DFT results

crystal	symmetry	case	functional	result
Al2NP	P3m1	+1% biaxial (0001) strain at constant perpendicular cell length	vdW-DF3-opt1	theoretical band gap 0.00 eV
BeNa2I3Br	Cm	in the unit cell of BeAg2I3Br	DFT-r2SCAN	average ε_∞ 2.999; polarization-averaged long-wavelength refractive index 1.732